Relaxed structures from a DFT study of B on Se's site in MgZn7Se8 (F-43m)

They can include metastable forms and reference structures, such as a clean host or a free molecule. Learned potentials proposed many of the starting structures, and made any amorphous part.

A periodic cell (BMg4Se31Zn28, charge -3), relaxed in r2SCAN with forces of up to 0.10 eV/Å left:
64
Lattice="0 11.4043 0 -11.4043 0 0 0 0 11.4043" pbc="T T T"
Zn -2.817 2.861 0.015
Mg -5.721 5.685 0.025
Zn -8.548 8.589 0.019
Zn -2.837 8.57 0.02
Mg -11.221 0.182 0.139
Zn -8.885 2.527 0.307
B -10.021 1.382 1.45
Se -4.281 1.437 1.42
Se -7.169 4.237 1.443
Se -1.425 4.287 1.435
Se -9.969 7.124 1.424
Se -7.118 9.982 1.435
Se -1.441 9.965 1.416
Se -4.242 7.163 1.451
Zn -8.817 0.292 2.568
Zn -11.137 2.564 2.568
Zn -2.794 0.035 2.835
Zn -2.834 5.692 2.825
Zn -11.366 8.618 2.837
Zn -5.714 8.572 2.824
Zn -5.749 2.873 2.861
Zn -8.535 5.656 2.865
Se -1.445 7.185 4.218
Se -4.222 9.957 4.22
Se -7.146 1.453 4.255
Se -1.403 1.467 4.265
Se -9.956 4.257 4.252
Se -4.268 4.292 4.283
Se -7.118 7.144 4.281
Se -9.93 10.006 4.264
Zn -11.385 0.016 5.653
Mg -5.695 0.018 5.684
Zn -2.831 2.824 5.683
Zn -8.544 2.868 5.66
Mg -11.386 5.709 5.682
Zn -5.717 5.697 5.705
Zn -8.584 8.577 5.687
Zn -2.84 8.563 5.683
Se -9.969 1.437 7.131
Se -7.124 4.282 7.144
Se -4.27 7.136 7.129
Se -1.419 9.987 7.114
Se -4.237 1.467 7.161
Se -1.457 4.256 7.152
Se -9.941 7.166 7.162
Se -7.151 9.952 7.154
Zn -8.536 0.016 8.589
Zn -2.834 0.02 8.554
Zn -5.728 2.811 8.581
Zn -11.392 2.873 8.587
Zn -8.593 5.679 8.582
Zn -2.845 5.69 8.565
Zn -11.388 8.57 8.553
Zn -5.719 8.562 8.566
Se -1.455 1.448 9.938
Se -4.248 4.243 9.946
Se -7.163 7.159 9.948
Se -9.959 9.949 9.938
Se -7.141 1.449 9.999
Se -9.958 4.266 10
Se -1.423 7.138 9.967
Se -4.267 9.983 9.966
Zn -5.741 -0.001 11.397
Zn -0.003 5.665 11.4

A periodic cell (BMg4Se31Zn28, charge -1), relaxed in r2SCAN:
64
Lattice="0 11.4043 0 -11.4043 0 0 0 0 11.4043" pbc="T T T"
Zn -2.862 2.839 0
Zn -2.824 8.58 0.02
Zn -8.723 2.684 0.223
Mg -11.197 0.191 0.373
Se -4.294 1.414 1.431
Se -7.157 4.251 1.434
Se -1.464 4.275 1.423
Se -9.991 7.111 1.432
Se -7.129 9.938 1.419
Se -4.235 7.169 1.458
Se -1.423 9.982 1.483
B -9.771 1.635 1.622
Zn -8.812 0.048 2.508
Zn -11.34 2.606 2.521
Zn -2.864 -0.001 2.889
Zn -5.754 2.841 2.852
Zn -8.564 5.655 2.856
Zn -2.871 5.683 2.863
Zn -5.719 8.536 2.862
Zn -0.006 8.537 2.89
Se -7.276 1.403 4.128
Se -10.004 4.145 4.142
Se -1.424 1.453 4.25
Se -9.956 9.978 4.25
Se -4.295 4.25 4.287
Se -7.151 7.112 4.287
Se -1.473 7.137 4.271
Se -4.269 9.938 4.269
Zn -8.586 2.822 5.641
Mg -5.765 0.032 5.663
Zn 0.001 0.003 5.652
Zn -2.845 2.823 5.71
Mg -11.38 5.648 5.673
Zn -5.721 5.683 5.706
Zn -8.58 8.56 5.709
Zn -2.852 8.557 5.731
Se -9.987 1.417 7.127
Se -7.159 4.244 7.1
Se -4.285 7.119 7.136
Se -1.408 9.996 7.138
Se -4.244 1.43 7.171
Se -1.445 4.226 7.171
Se -9.972 7.163 7.174
Se -7.176 9.963 7.168
Zn -8.561 0.013 8.599
Zn -2.802 0.012 8.609
Zn -11.392 2.84 8.601
Zn -5.732 2.817 8.553
Zn -8.586 5.67 8.553
Zn -2.84 5.694 8.559
Zn -11.393 8.601 8.608
Zn -5.709 8.567 8.556
Se -4.252 4.228 9.927
Se -7.172 7.149 9.923
Se -7.155 1.455 10.007
Se -9.951 4.249 10.007
Se -1.42 7.138 9.987
Se -4.265 9.985 9.987
Se -1.363 1.417 10.065
Se -9.983 10.036 10.059
Mg -5.696 5.707 11.393
Zn -0.005 5.661 11.402
Zn -8.562 8.536 11.401
Zn -5.743 11.4 11.4

A periodic cell (BMg4Se31Zn28, charge -1, atomic moments summing to 1.1 μB), relaxed in r2SCAN:
64
Lattice="0 11.4043 0 -11.4043 0 0 0 0 11.4043" pbc="T T T"
Zn -2.821 2.845 0.029
Mg -5.718 5.687 0.022
Zn -0.011 5.654 0.031
Zn -8.559 8.584 0.028
Zn -2.828 8.577 0.018
Zn -5.752 11.393 0.033
Mg -11.199 0.206 0.137
Zn -8.803 2.603 0.079
Se -4.278 1.418 1.426
Se -7.213 4.193 1.393
Se -9.986 7.127 1.426
Se -1.397 10.007 1.412
B -9.85 1.551 1.471
Se -1.349 4.179 1.483
Se -4.234 7.171 1.466
Se -7.226 10.054 1.485
Zn -8.886 0.229 2.805
Zn -11.176 2.521 2.804
Zn -5.754 2.856 2.817
Zn -8.547 5.653 2.818
Zn -2.824 5.653 2.826
Zn -5.751 8.581 2.826
Zn -0.017 8.571 2.835
Zn -2.833 11.387 2.835
Se -7.198 1.458 4.226
Se -9.945 4.206 4.225
Se -1.469 7.157 4.224
Se -4.247 9.937 4.225
Se -1.431 1.404 4.287
Se -4.288 4.266 4.256
Se -7.138 7.118 4.258
Se -9.999 9.972 4.287
Mg -5.716 0.008 5.677
Zn -2.866 2.836 5.689
Zn -8.548 2.856 5.714
Mg -11.396 5.689 5.676
Zn -5.717 5.687 5.686
Zn -8.569 8.539 5.691
Zn -2.877 8.528 5.695
Zn -0.022 11.382 5.723
Se -9.986 1.42 7.142
Se -1.475 4.247 7.145
Se -7.124 4.282 7.145
Se -4.292 7.113 7.137
Se -7.159 9.93 7.147
Se -1.45 9.956 7.138
Se -4.241 1.446 7.168
Se -9.959 7.164 7.168
Zn -5.71 2.828 8.579
Zn -0.019 2.866 8.568
Zn -8.578 5.695 8.58
Zn -2.857 5.688 8.576
Zn -5.716 8.549 8.576
Zn -0.009 8.561 8.585
Zn -8.539 11.388 8.569
Zn -2.845 11.395 8.586
Se -7.13 1.42 9.98
Se -1.431 1.441 9.976
Se -4.238 4.229 9.966
Se -9.986 4.273 9.98
Se -1.425 7.119 9.998
Se -7.175 7.166 9.965
Se -9.963 9.973 9.976
Se -4.287 9.98 9.999

A periodic cell (BMg4Se31Zn28, charge +1), relaxed in r2SCAN with forces of up to 0.10 eV/Å left:
64
Lattice="0 11.4043 0 -11.4043 0 0 0 0 11.4043" pbc="T T T"
Zn -2.777 2.875 0
Mg -5.632 5.76 -0.001
Zn -0.01 5.691 0.102
Mg -11.12 0.175 0.268
Se -6.928 9.822 1.288
Se -4.257 1.456 1.393
Se -9.974 7.199 1.436
Se -1.478 10.075 1.392
Se -1.305 4.146 1.506
Se -7.143 4.304 1.461
Se -4.122 7.147 1.468
Zn -8.379 0.057 2.146
B -10.298 0.61 2.589
Zn -5.666 2.858 2.835
Zn -8.666 5.669 2.85
Zn -0.074 8.656 2.755
Zn -2.898 0.017 2.883
Zn -0.001 2.38 2.876
Zn -2.733 5.657 2.862
Zn -5.597 8.479 2.889
Se -7.225 1.42 4.027
Se -10.238 10.55 3.976
Se -10.012 4.119 4.151
Se -7.15 7.097 4.236
Se -1.392 7.224 4.231
Se -4.294 4.332 4.259
Se -4.239 9.921 4.269
Se -1.704 1.491 4.425
Mg -5.726 0.067 5.601
Zn -8.561 2.804 5.595
Mg -11.391 5.649 5.638
Zn -5.72 5.688 5.704
Zn -2.832 8.541 5.729
Zn -0.227 0.115 5.765
Zn -3 2.956 5.825
Zn -8.268 8.313 5.953
Se -10 1.445 7.093
Se -7.147 4.224 7.077
Se -4.283 7.122 7.117
Se -4.289 1.442 7.225
Se -1.467 4.287 7.188
Se -9.978 7.171 7.152
Se -7.144 10.016 7.152
Se -1.424 9.954 7.182
Zn -8.644 0.004 8.523
Zn -0.017 2.843 8.528
Zn -8.553 5.67 8.493
Zn -5.672 8.58 8.532
Zn -2.775 0.037 8.601
Zn -5.711 2.868 8.572
Zn -2.851 5.734 8.585
Zn -11.401 8.584 8.641
Se -7.133 7.125 9.868
Se -4.231 9.986 9.932
Se -7.146 1.389 9.98
Se -1.317 1.446 10.038
Se -4.221 4.237 9.958
Se -10.001 4.308 9.97
Se -1.396 7.116 10.024
Se -9.936 9.997 10.017
Zn -8.229 3.188 11.089
Zn -8.513 8.504 11.327
Zn -5.595 0.004 11.368
Zn -2.819 8.597 11.379

A periodic cell (BMg4Se31Zn28, charge +1, atomic moments summing to 1.1 μB), relaxed in r2SCAN with forces of up to 0.13 eV/Å left:
64
Lattice="0 11.4043 0 -11.4043 0 0 0 0 11.4043" pbc="T T T"
Zn -0.021 5.694 0.048
Mg -11.309 0.095 0.297
Se -4.247 1.453 1.393
Se -9.984 7.166 1.414
Se -1.598 9.942 1.369
Se -7.044 9.972 1.365
Se -1.302 4.16 1.473
Se -7.175 4.252 1.475
Se -4.207 7.112 1.475
B -10.367 0.579 2.44
Zn -8.253 0.24 2.612
Zn -0.11 8.604 2.725
Zn -11.291 2.469 2.811
Zn -5.611 2.886 2.827
Zn -8.661 5.681 2.845
Zn -2.74 5.663 2.84
Zn -5.657 8.535 2.839
Zn -2.894 11.379 2.854
Se -10.247 10.48 3.811
Se -7.056 1.531 4.243
Se -9.981 4.139 4.172
Se -7.145 7.104 4.221
Se -1.404 7.19 4.226
Se -1.606 1.469 4.323
Se -4.258 4.338 4.257
Se -4.245 9.904 4.257
Mg -11.387 5.653 5.645
Mg -5.649 0.009 5.699
Zn -0.135 0.109 5.711
Zn -8.542 2.876 5.672
Zn -2.929 2.914 5.744
Zn -5.684 5.713 5.683
Zn -2.824 8.528 5.706
Zn -8.26 8.263 5.975
Se -9.978 1.436 7.083
Se -7.115 4.289 7.114
Se -4.27 7.129 7.123
Se -1.398 9.971 7.128
Se -4.218 1.453 7.212
Se -1.452 4.255 7.161
Se -9.991 7.17 7.174
Se -7.171 9.994 7.165
Zn -0.009 2.822 8.522
Zn -5.673 2.865 8.542
Zn -8.543 5.717 8.533
Zn -5.681 8.575 8.534
Zn -2.761 0.017 8.593
Zn -2.847 5.695 8.557
Zn -0.018 8.599 8.638
Zn -8.653 11.4 8.553
Se -7.122 1.393 9.943
Se -7.153 7.181 9.922
Se -4.259 9.989 9.925
Se -1.344 1.444 10.017
Se -4.23 4.242 9.957
Se -9.996 4.298 9.953
Se -1.428 7.109 9.989
Se -9.982 10.019 10.036
Zn -8.246 3.15 11.08
Zn -5.62 0.01 11.376
Zn -2.784 2.873 11.388
Mg -5.689 5.721 11.403
Zn -2.917 8.516 11.355
Zn -8.553 8.573 11.378

A periodic cell (BMg4Se31Zn28, charge +3), relaxed in r2SCAN with forces of up to 0.13 eV/Å left:
64
Lattice="0 11.4043 0 -11.4043 0 0 0 0 11.4043" pbc="T T T"
Zn -11.37 5.745 0.007
Mg -0.006 0.209 0.29
Se -7.019 9.941 1.347
Se -1.558 9.929 1.334
Se -4.208 1.45 1.381
Se -1.403 4.286 1.354
Se -4.177 7.143 1.447
Se -9.946 7.164 1.428
Se -7.124 4.254 1.451
Zn -11.336 2.796 2.483
Zn -0.141 8.512 2.659
Zn -5.6 2.859 2.783
Zn -8.6 5.664 2.828
Zn -2.75 5.737 2.847
Zn -5.633 8.507 2.825
Zn -2.997 11.249 2.758
B -11.365 0.791 3.026
Zn -8.094 11.211 2.998
Se -10.332 10.643 3.745
Se -9.972 4.091 4.089
Se -7.063 1.518 4.226
Se -4.234 4.324 4.211
Se -7.124 7.093 4.215
Se -1.384 7.206 4.244
Se -1.473 1.243 4.283
Se -4.255 9.885 4.279
Mg -11.315 5.666 5.602
Mg -5.635 0.023 5.718
Zn -8.569 2.835 5.66
Zn -5.676 5.686 5.676
Zn -2.826 8.515 5.724
Zn -2.967 3.083 5.822
Zn -0.084 0.023 5.97
Zn -8.188 8.18 6.046
Se -9.935 1.426 7.136
Se -4.129 1.452 7.149
Se -7.136 4.265 7.065
Se -1.369 4.273 7.135
Se -4.269 7.112 7.111
Se -9.977 7.165 7.199
Se -1.404 9.896 7.207
Se -7.161 9.992 7.159
Zn -11.376 2.835 8.536
Zn -5.654 2.859 8.459
Zn -8.528 5.693 8.528
Zn -2.816 5.703 8.524
Zn -5.675 8.557 8.527
Zn -2.751 0.005 8.604
Zn -8.593 11.378 8.605
Zn -11.358 8.604 8.709
Se -7.057 1.403 9.917
Se -4.246 4.258 9.881
Se -7.16 7.182 9.909
Se -4.269 10.001 9.914
Se -1.364 1.485 9.988
Se -9.975 4.289 9.966
Se -1.399 7.105 9.971
Se -9.975 10.092 10.126
Zn -8.166 3.179 11.025
Zn -2.841 2.892 11.308
Zn -2.909 8.513 11.276
Zn -5.609 0.035 11.375
Mg -5.66 5.743 11.373
Zn -8.55 8.559 11.366

A periodic cell (BMg4Se31Zn28, charge -2, atomic moments summing to 0.5 μB), relaxed in r2SCAN:
64
Lattice="0 11.4043 0 -11.4043 0 0 0 0 11.4043" pbc="T T T"
Mg -5.717 5.693 0.015
Zn -8.542 8.581 0.005
Zn -2.807 8.597 0.017
Mg -11.167 0.266 0.229
Zn -8.817 2.582 0.174
Se -4.272 1.435 1.411
Se -7.187 4.221 1.418
Se -1.436 4.29 1.424
Se -9.971 7.128 1.412
Se -4.225 7.182 1.439
Se -7.122 9.98 1.431
Se -1.394 10.011 1.431
B -9.867 1.534 1.542
Zn -11.283 2.563 2.542
Zn -8.797 0.179 2.58
Zn -2.822 0.017 2.847
Zn -5.746 2.861 2.84
Zn -8.564 5.647 2.845
Zn -2.84 5.704 2.827
Zn -11.377 8.587 2.846
Zn -5.716 8.557 2.824
Se -7.179 1.436 4.212
Se -9.997 4.204 4.191
Se -1.45 7.177 4.229
Se -4.235 9.945 4.227
Se -1.419 1.447 4.264
Se -4.272 4.284 4.266
Se -7.135 7.127 4.263
Se -9.948 9.993 4.261
Zn -8.565 2.86 5.643
Zn -11.385 0.013 5.664
Mg -5.704 0.025 5.68
Zn -2.839 2.833 5.678
Mg -11.372 5.696 5.671
Zn -5.717 5.695 5.684
Zn -8.576 8.568 5.681
Zn -2.833 8.569 5.697
Se -9.971 1.435 7.13
Se -7.133 4.278 7.116
Se -1.458 4.258 7.145
Se -4.274 7.136 7.115
Se -1.409 9.995 7.129
Se -4.22 1.46 7.169
Se -9.949 7.184 7.169
Se -7.153 9.948 7.152
Zn -8.534 0.009 8.579
Zn -2.814 0.014 8.587
Zn -5.724 2.826 8.554
Zn -11.396 2.879 8.572
Zn -8.581 5.689 8.558
Zn -2.837 5.715 8.555
Zn -11.388 8.593 8.591
Zn -5.698 8.567 8.559
Se -4.249 4.254 9.924
Se -7.161 7.165 9.932
Se -7.126 1.443 9.979
Se -1.409 1.454 9.982
Se -9.96 4.278 9.977
Se -1.416 7.142 9.982
Se -9.962 10.006 9.995
Se -4.262 9.987 9.981
Zn -5.734 0.003 11.4
Zn -2.833 2.875 11.397
Zn -11.4 5.669 11.399

A periodic cell (BMg4Se31Zn28, atomic moments summing to 0.6 μB), relaxed in r2SCAN with forces of up to 0.12 eV/Å left:
64
Lattice="0 11.4043 0 -11.4043 0 0 0 0 11.4043" pbc="T T T"
Zn -2.861 2.851 0.026
Zn -11.4 5.649 0.028
Zn -8.568 8.56 0.025
Zn -2.823 8.574 0.015
Zn -5.734 11.393 0.015
Zn -8.713 2.641 0.092
Mg -11.276 0.17 0.152
Se -4.286 1.413 1.433
Se -7.196 4.204 1.408
Se -9.988 7.122 1.431
Se -1.369 4.18 1.465
Se -4.23 7.165 1.464
Se -7.206 10.03 1.457
Se -1.399 9.999 1.459
B -9.721 1.687 1.593
Zn -8.804 0.133 2.772
Zn -11.295 2.511 2.762
Zn -5.728 2.863 2.824
Zn -8.552 5.666 2.819
Zn -2.828 5.66 2.842
Zn -5.742 8.555 2.845
Zn -0.007 8.541 2.867
Zn -2.874 11.376 2.863
Se -7.22 1.455 4.182
Se -9.959 4.147 4.154
Se -1.467 7.146 4.242
Se -4.257 9.914 4.246
Se -1.456 1.393 4.295
Se -4.284 4.263 4.268
Se -7.149 7.107 4.266
Se -9.993 9.973 4.284
Zn -8.573 2.833 5.692
Zn -2.867 2.841 5.721
Mg -11.392 5.657 5.656
Zn -5.72 5.683 5.699
Zn -8.571 8.532 5.71
Zn -2.863 8.524 5.721
Mg -5.732 11.398 5.675
Zn -0.021 11.381 5.718
Se -9.984 1.411 7.132
Se -7.145 4.263 7.118
Se -4.287 7.108 7.14
Se -1.434 9.964 7.146
Se -4.248 1.435 7.17
Se -1.451 4.237 7.156
Se -9.97 7.15 7.168
Se -7.171 9.934 7.16
Zn -8.54 0.003 8.572
Zn -5.72 2.833 8.558
Zn -11.381 2.868 8.564
Zn -8.573 5.685 8.568
Zn -2.833 5.693 8.57
Zn -5.711 8.547 8.571
Zn -0.004 8.573 8.594
Zn -2.827 11.396 8.591
Se -4.241 4.23 9.941
Se -7.128 1.427 9.984
Se -1.411 1.471 9.995
Se -9.96 4.257 9.996
Se -1.408 7.121 10.007
Se -7.185 7.169 9.953
Se -9.956 10.011 10.012
Se -4.274 9.98 9.993
Mg -5.709 5.699 11.396

A periodic cell (BMg4Se31Zn28, atomic moments summing to 1.7 μB), relaxed in r2SCAN with forces of up to 0.13 eV/Å left:
64
Lattice="0 11.4043 0 -11.4043 0 0 0 0 11.4043" pbc="T T T"
Zn -2.851 2.82 0.008
Mg -5.717 5.682 0.015
Zn -0.01 5.676 0.005
Zn -8.582 8.545 0.008
Zn -2.829 8.568 0.01
Zn -5.726 11.386 0.006
Mg -11.268 0.13 0.13
Zn -8.679 2.719 0.161
Se -4.286 1.409 1.431
Se -1.398 4.226 1.43
Se -9.991 7.114 1.433
Se -7.174 9.998 1.431
Se -1.418 9.982 1.436
B -9.89 1.51 1.543
Se -7.193 4.206 1.468
Se -4.238 7.161 1.465
Zn -8.673 0.128 2.735
Zn -11.271 2.726 2.739
Zn -0.014 8.565 2.844
Zn -2.836 11.385 2.844
Zn -5.718 2.831 2.861
Zn -8.567 5.681 2.862
Zn -2.839 5.673 2.859
Zn -5.729 8.557 2.862
Se -7.198 1.449 4.226
Se -1.391 1.42 4.234
Se -9.949 4.201 4.228
Se -1.457 7.157 4.239
Se -4.242 9.941 4.239
Se -9.978 10.008 4.232
Se -4.278 4.261 4.278
Se -7.14 7.12 4.282
Mg -5.711 -0.001 5.695
Zn -8.569 2.828 5.716
Zn -2.832 2.829 5.691
Mg -11.4 5.688 5.696
Zn -5.715 5.682 5.713
Zn -2.867 8.53 5.708
Zn -8.571 8.567 5.692
Zn -0.009 11.387 5.684
Se -9.993 1.408 7.134
Se -7.14 4.259 7.136
Se -4.286 7.112 7.137
Se -1.431 9.969 7.121
Se -4.236 1.45 7.174
Se -1.456 4.229 7.165
Se -9.949 7.162 7.176
Se -7.168 9.942 7.164
Zn -5.727 2.83 8.579
Zn -0.011 2.832 8.571
Zn -8.568 5.671 8.58
Zn -2.862 5.676 8.564
Zn -5.722 8.534 8.564
Zn -0.014 8.561 8.58
Zn -8.567 11.387 8.569
Zn -2.837 11.385 8.579
Se -7.178 1.42 10.023
Se -1.428 1.433 9.983
Se -9.978 4.22 10.025
Se -4.249 4.219 9.96
Se -7.18 7.149 9.961
Se -1.432 7.115 9.984
Se -9.966 9.971 9.981
Se -4.284 9.967 9.984

A periodic cell (BMg4Se31Zn28, charge +2, atomic moments summing to 0.5 μB), relaxed in r2SCAN with forces of up to 0.16 eV/Å left:
64
Lattice="0 11.4043 0 -11.4043 0 0 0 0 11.4043" pbc="T T T"
Zn -11.385 5.74 0.016
Mg -0.097 0.232 0.458
Se -1.65 9.844 1.309
Se -4.22 1.431 1.378
Se -1.345 4.264 1.411
Se -4.227 7.087 1.444
Se -9.962 7.173 1.423
Se -7.023 9.945 1.354
Se -7.163 4.223 1.463
Zn -11.138 2.836 2.57
Zn -0.117 8.595 2.676
B -11.295 0.811 2.841
Zn -5.597 2.848 2.785
Zn -8.594 5.712 2.829
Zn -2.746 5.725 2.84
Zn -5.638 8.499 2.821
Zn -2.98 11.23 2.78
Zn -8.106 11.21 3.024
Se -10.323 10.627 3.707
Se -1.477 1.225 4.187
Se -7.068 1.529 4.242
Se -9.935 4.228 4.19
Se -4.217 4.298 4.215
Se -7.109 7.097 4.233
Se -1.387 7.217 4.223
Se -4.291 9.874 4.286
Mg -5.641 0.029 5.73
Zn -8.562 2.87 5.675
Zn -2.826 2.955 5.676
Mg -11.351 5.731 5.663
Zn -5.652 5.666 5.674
Zn -2.826 8.518 5.709
Zn -0.09 0.042 5.866
Zn -8.201 8.218 6.026
Se -9.951 1.43 7.114
Se -4.098 1.455 7.123
Se -1.388 4.246 7.121
Se -7.107 4.269 7.092
Se -4.268 7.112 7.109
Se -9.969 7.208 7.226
Se -1.394 9.917 7.175
Se -7.177 10.008 7.182
Zn -11.388 2.823 8.537
Zn -5.606 2.845 8.455
Zn -8.526 5.702 8.527
Zn -2.822 5.675 8.506
Zn -5.684 8.558 8.523
Zn -2.749 0.004 8.597
Zn -8.651 11.379 8.618
Zn -11.369 8.655 8.727
Se -7.057 1.396 9.89
Se -4.229 4.245 9.906
Se -1.404 7.087 9.944
Se -7.171 7.193 9.919
Se -4.273 9.989 9.905
Se -1.365 1.47 10.007
Se -9.975 4.29 9.954
Se -10.024 10.132 10.177
Zn -8.183 3.154 11.018
Zn -2.955 8.439 11.27
Zn -5.616 0.026 11.366
Zn -2.81 2.891 11.356
Mg -5.705 5.702 11.369
Zn -8.578 8.581 11.366

A periodic cell (BMg4Se31Zn28, charge -3), relaxed in r2SCAN:
64
Lattice="0 11.4043 0 -11.4043 0 0 0 0 11.4043" pbc="T T T"
Mg 0 -0.001 0.009
Se -4.276 1.424 1.424
Se -7.14 4.262 1.44
Se -1.421 4.268 1.417
Se -9.98 7.127 1.424
Se -7.135 9.983 1.417
Se -9.932 1.471 1.463
Se -4.244 7.159 1.455
Se -1.456 9.946 1.464
Zn -0.021 2.85 2.87
Zn -5.676 2.87 2.861
Zn -8.532 5.727 2.86
Zn -2.85 5.688 2.885
Zn -0.03 8.51 2.873
Zn -5.716 8.552 2.884
Zn -8.554 11.382 2.87
Zn -2.891 11.373 2.87
Se -7.158 1.46 4.238
Se -9.942 4.245 4.238
Se -4.227 9.917 4.249
Se -1.431 1.411 4.278
Se -4.289 4.274 4.275
Se -7.131 7.116 4.274
Se -1.489 7.178 4.252
Se -9.992 9.972 4.28
Zn -8.538 2.865 5.734
Zn -2.852 2.885 5.7
Mg -0.043 5.704 5.696
Zn -8.517 8.554 5.703
Mg -5.7 11.36 5.698
Zn -0.03 11.374 5.747
Zn -5.437 5.971 5.965
Zn -3.163 8.251 5.984
Se -9.979 1.425 7.125
Se -7.119 4.285 7.101
Se -1.445 9.958 7.117
Se -4.238 1.447 7.154
Se -1.463 4.24 7.175
B -4.303 7.101 7.163
Se -9.957 7.165 7.153
Se -7.161 9.939 7.18
Zn -3.108 5.946 8.268
Zn -5.451 8.29 8.281
Zn -5.697 2.884 8.543
Zn -0.019 2.862 8.527
Zn -8.52 5.707 8.542
Zn -8.541 11.384 8.527
Zn -0.037 8.56 8.568
Zn -2.843 11.365 8.567
Se -4.205 4.242 9.918
Se -7.162 7.197 9.921
Se -7.125 1.424 9.972
Se -1.446 1.459 9.951
Se -9.979 4.277 9.971
Se -1.422 7.117 9.979
Se -9.945 9.958 9.953
Se -4.285 9.979 9.98
Mg -5.682 5.719 11.332
Zn -8.534 2.868 11.389
Zn -2.883 2.857 11.384
Zn -0.018 5.726 11.386
Zn -8.546 8.521 11.386
Zn -2.848 8.553 11.37
Zn -5.677 11.386 11.386

A periodic cell (BMg4Se31Zn28, charge -1), relaxed in r2SCAN:
64
Lattice="0 11.4043 0 -11.4043 0 0 0 0 11.4043" pbc="T T T"
Zn -8.533 2.868 0.032
Mg -0.005 11.396 0.013
Se -4.282 1.428 1.424
Se -7.105 4.299 1.428
Se -9.973 7.124 1.424
Se -1.492 9.913 1.41
Se -9.942 1.461 1.461
Se -1.464 4.309 1.456
Se -4.253 7.15 1.459
Se -7.094 9.939 1.453
Zn -0.011 2.867 2.843
Zn -0.059 8.521 2.849
Zn -2.882 11.348 2.849
Zn -8.535 11.392 2.84
Zn -5.677 2.914 2.881
Zn -8.493 5.726 2.88
Zn -2.878 5.736 2.94
Zn -5.667 8.527 2.937
Se -1.432 1.41 4.238
Se -7.149 1.478 4.223
Se -9.927 4.254 4.225
Se -9.996 9.974 4.235
Se -1.514 7.223 4.322
Se -4.181 9.891 4.32
Se -4.328 4.364 4.403
Se -7.048 7.079 4.396
Zn -11.393 0.013 5.684
Mg -5.679 0 5.66
Zn -2.865 2.834 5.667
Zn -8.553 2.851 5.697
Mg -0.003 5.723 5.663
Zn -8.578 8.54 5.662
Zn -2.945 8.466 6.107
Zn -5.606 5.821 6.261
Se -9.97 1.43 7.131
Se -1.391 4.174 7.094
B -4.198 7.19 7.131
Se -7.227 10.009 7.085
Se -4.245 1.445 7.163
Se -7.18 4.224 7.215
Se -9.959 7.158 7.162
Se -1.369 10.034 7.165
Zn -3.018 5.728 8.03
Zn -5.679 8.373 8.008
Zn -5.68 2.829 8.61
Zn -0.002 2.827 8.585
Zn -8.577 5.721 8.612
Zn -0.019 8.537 8.587
Zn -8.57 11.398 8.584
Zn -2.866 11.383 8.588
Se -4.175 4.299 9.845
Se -7.101 7.226 9.839
Se -1.513 7.07 9.869
Se -4.333 9.883 9.861
Se -7.124 1.404 10.012
Se -1.473 1.46 9.98
Se -9.999 4.277 10.015
Se -9.94 9.929 9.977
Mg -5.665 5.738 11.297
Zn -2.888 8.515 11.324
Zn -2.886 2.895 11.394
Zn -0.071 5.726 11.385
Zn -8.505 8.516 11.389
Zn -5.675 11.328 11.378

A periodic cell (BMg4Se31Zn28, charge +1), relaxed in r2SCAN with forces of up to 0.13 eV/Å left:
64
Lattice="0 11.4043 0 -11.4043 0 0 0 0 11.4043" pbc="T T T"
Mg -0.029 0.006 -0.001
Zn -11.319 5.643 0.041
Mg -5.699 5.666 0.013
Zn -8.641 8.534 0.05
Zn -6.01 0.307 0.313
Se -4.24 1.432 1.428
Se -1.416 4.272 1.432
Se -4.237 7.155 1.425
Se -7.113 9.927 1.436
Se -1.519 9.933 1.407
Se -9.951 1.451 1.452
Se -7.188 4.226 1.46
Se -10.008 7.129 1.496
Zn -5.714 2.834 2.839
Zn -2.82 5.741 2.846
Zn -8.577 11.389 2.84
Zn -11.392 2.858 2.859
Zn -8.58 5.688 2.858
Zn -0.117 8.54 2.882
Zn -5.6 8.563 2.871
Zn -2.837 11.365 2.887
Se -7.187 1.458 4.229
Se -4.248 4.254 4.244
Se -9.98 9.957 4.209
Se -1.414 1.435 4.268
Se -9.97 4.27 4.269
Se -7.114 7.155 4.256
Se -1.569 7.209 4.312
Se -4.207 9.933 4.288
Zn -5.989 5.392 5.398
Zn -11.301 0.052 5.632
Mg -5.695 0.006 5.668
Zn -8.581 2.853 5.693
Zn -2.814 2.853 5.739
Mg -0.1 5.702 5.707
Zn -8.638 8.519 5.668
Zn -3.012 8.531 5.969
Se -1.214 10.017 7.037
Se -4.231 1.431 7.144
Se -10.001 1.501 7.133
Se -9.961 7.136 7.139
Se -7.269 9.997 7.091
Se -7.113 4.25 7.158
Se -1.59 4.331 7.217
B -3.594 7.833 7.822
Zn -2.722 11.366 8.364
Zn -8.646 0.04 8.544
Zn -0.124 2.888 8.529
Zn -8.635 5.66 8.519
Zn -3.098 5.967 8.544
Zn -5.603 2.85 8.566
Zn -11.352 8.577 8.569
Zn -6.191 8.734 8.751
Se -3.914 9.291 9.262
Se -7.116 1.43 9.934
Se -1.517 1.415 9.924
Se -4.221 4.272 9.943
Se -9.988 4.215 9.958
Se -1.242 7.046 9.991
Se -7.274 7.078 10.002
Se -9.925 9.968 9.977
Zn -8.579 2.835 11.391
Zn -2.832 2.88 11.369
Zn -2.729 8.374 11.366
